At the rev-vdW-DF2 level, orthorhombic NbW3Se8 [Pmm2, No. 25] shows a density of states within about 0.4 eV of the Fermi level of 0.315 states/eV per atom.